DFT results

Calculations on Mg2Hg2SSe3 [P3m1] with DFT (PBEsol) yield an enthalpy of formation of -0.70 eV/atom.
With RPA@r2SCAN, we obtain for TiNiCuIn [F-43m, cubic] an enthalpy of formation of -0.30 eV/atom.
With RPA@r2SCAN, we obtain for YRhH<sub>6</sub> [R-3m, rhombohedral] (remark: doubtful: it includes the strain energy of another functional's geometry) an enthalpy of formation of -0.36 eV/atom.
Calculations on BiSb<sub>3</sub>Se<sub>4</sub>Te<sub>2</sub> [Cm, monoclinic] with hybrid DFT (HSE06) (remark: doubtful: it includes the strain energy of another functional's geometry) yield an enthalpy of formation of -0.23 eV/atom.
Calculations on CaMg<sub>2</sub>Cu<sub>2</sub> [I4/mmm, tetragonal] with DFT-LDA yield an enthalpy of formation of -0.07 eV/atom.
Calculations on RbKPtH<sub>2</sub> [R3m, rhombohedral] with r2SCAN+rVV10 yield an enthalpy of formation of -0.34 eV/atom.
Calculations on CdSiS<sub>3</sub> [R-3, rhombohedral] with DFT (PBEsol) yield an enthalpy of formation of -0.57 eV/atom.
With vdW-DF3-opt2, we obtain for LaIr<sub>2</sub>Ga<sub>2</sub> [I4/mmm, tetragonal] an enthalpy of formation of -0.72 eV/atom.
Calculations on MnPbO<sub>3</sub> [R-3, rhombohedral] with DFT (r2SCAN) yield an enthalpy of formation of -1.78 eV/atom.
Calculations on Rb<sub>2</sub>KAt<sub>3</sub> [P-3m1, trigonal] with r2SCAN+SOC yield an enthalpy of formation of -1.42 eV/atom.
With TM, we obtain for CoNiHg2 [P4/mmm] (remark: not the ground state) an enthalpy of formation of 0.26 eV/atom.
Calculations on GaAl<sub>2</sub>AsP<sub>2</sub> [Cm, monoclinic] with hybrid DFT (HSE06) (remark: doubtful: it includes the strain energy of another functional's geometry) yield an enthalpy of formation of -0.62 eV/atom.
As measured, BaWO4 (I41/a) has a formation enthalpy of -407.7 kcal/mol (298 K). Calculations on scheelite-type BaWO4 [I41/a] with r2SCAN+rVV10 yield an enthalpy of formation of -2.90 eV/atom.
With DFT (r2SCAN), we obtain for As2EuIO4 [P4/mmm, tetragonal] an enthalpy of formation of -1.60 eV/atom.
Calculations on NaB<sub>2</sub>NbO<sub>6</sub> [R-3, rhombohedral] with DFT (PBEsol) yield an enthalpy of formation of -2.50 eV/atom.
Calculations on Pd<sub>6</sub>CuNiZn<sub>4</sub> [I4/mmm, tetragonal] with hybrid DFT (HSE06) (remark: doubtful: a missing or small moment may come from starting with too little spin, or none) yield an enthalpy of formation of -0.53 eV/atom.